Simulation summary

| Formula | Symmetry | System | Functional | Remark | Result |
|---|---|---|---|---|---|
| ScAl | Pm-3m, No. 221 | interstitial oxygen (O_i), P_O2 = 1 bar, solid solution only, compounds not considered | DFT (r2SCAN) | not checked against measurements; beyond the dilute limit, so only a formal value | log10 of the solubility in O atoms per host atom (100 °C) 62.0; log10 of the solubility in O atoms per host atom (400 °C) 32.4; log10 of the solubility in O atoms per host atom (800 °C) 18.8 |
| amorphous InGaZnO4 | - | O atom (bonded to 2 Ga and 1 Zn; 3.44 Å from the defect) at an O vacancy (charge +2; the missing O was bonded to 2 Ga and 1 Zn; nearest metals Ga at 2.3 Å, Zn at 2.6 Å, Ga at 3.0 Å, Ga at 3.4 Å and Zn at 3.4 Å) | DFT (r2SCAN) | such values missed their lab check; a learned potential made the glass | quadrupole coupling C_Q of ¹⁷O 6.03 MHz; field-gradient asymmetry η 0.18 |
| 2,3-dimethyl-1,3-butadiene adsorbed on hydroxylated α-Al2O3(0001), with 15.3 bridging OH per nm² | - | coverage 0.73 per nm², intact | rev-vdW-DF2//r2SCAN+rVV10 | not checked against measurements | adsorption energy (negative if bound) -0.65 eV |
| diamond cubic silicon | - | tantalum at a substitutional site (TaSi), charge -1, spin 1, about Td symmetry, nucleus: Si with 4 Si at 2.35 to 2.36 Å, 7.72 Å from the atom with the most spin, mean of 12 alike | r2SCAN on HSE06 geometries | the isotropic part lacks core polarization | isotropic ²⁹Si hyperfine coupling a -1.67 MHz; axial ²⁹Si hyperfine coupling b (A∥ = a + 2b) 0.08 MHz |